DFT results

When the (11-20) surface plane of MgPb (space group R-3m) (d_slab = 3.6 Å) is calculated with DFT-PBE, the work function Φ is 4.0 eV. When a (100) film of NaHS (about 11 Å thick (on the ordered crystal's own axes)) is calculated with GLLB-SC, the calculated direct band gap is 6.515 eV.